Computed values

| Formula | Symmetry | Case | Functional | Remark | Result |
|---|---|---|---|---|---|
| wurtzite GaN | P63mc | B on Ga's site next to Sn on Ga's site, charge +1, atom: Sn with 4 N at 2.04 to 2.08 Å, part of the defect | r2SCAN | - | QTAIM atomic charge of Sn in the ground state 1.99 e |
| SiO2(101) (α-cristobalite, OSiMe3: 2.4 nm⁻², OH: 2.4 nm⁻²) | - | Sn atom (in a molecule with no bond to the surface; bonded to 4 N) of intact adsorbed Sn(NMe2)4, coverage 0.61 per nm² | r2SCAN on r2SCAN+rVV10 geometries | one of several forms of this termination; at best metastable, as a reacted form is lower | atoms-in-molecules (AIM) charge on Sn in the ground state 2.08 e; Sn Bader charge (core-hole state, incl. hole charge) 2.27 e; screening electrons gained by the adsorbate with the core hole (Bader count, which overstates charge transfer) 0.09 |
| dipalladium silicide | P-62m, #189 | Sn interstitial migration | r2SCAN | - | QTAIM charge of Sn in the ground-state configuration 0.72 e; μ(Sn) in the lowest-energy state 0 μ_B; defect-induced volume change upon relaxation, lowest-energy state 24.8 Å3; d_min(Sn-Pd) in the lowest-energy configuration 2.54 Å; d_min(Sn-Si) in the lowest-energy configuration 2.92 Å |
| Ti-site Sn in amorphous Ti47N33O20 | - | mean over sites | r2SCAN | a learned potential made the glass | Sn Bader charge 0.67 e; V_Bader(Sn) 17.5 Å3; local moment on the Sn atom 0 μ_B; nearest-neighbor distance of Sn 2.18 Å |